First-principles data

formula	symmetry	theory	square root of the Fermi-surface average of v_F² [10⁵ m/s]	plasma frequency ω_p along a [eV]	plasma frequency for light polarized along b [eV]	c-axis plasma frequency [eV]
orthorhombic Ta₃WNi₂	#42	r2SCAN	3.03	3.69	3.12	3.30
orthorhombic MoSi₂	#62	r2SCAN	4.06	1.41	1.37	1.66
δ-Ni₂Si	-	r2SCAN	3.98	4.44	4.54	4.22
B2 IrAl	Pm-3m	r2SCAN	7.38	4.38	4.38	4.38
Ni3Si	P63/mmc	r2SCAN	3.99	3.45	3.45	5.73
rhombohedral Fe₃Co₄Al	#166	r2SCAN	9.87	5.93	5.93	5.64
cubic ScNi₄Zn	#216	r2SCAN	3.67	4.02	4.02	4.02
fluorite-type PtAl2	Fm-3m	r2SCAN	10.79	8.19	8.19	8.19